Computed values

formula  symmetry  theory  remark  ΔE_f [eV/atom]
VPt2Ni2  C2/m, #12  LDA  doubtful: it includes the strain energy of another functional's geometry  -0.33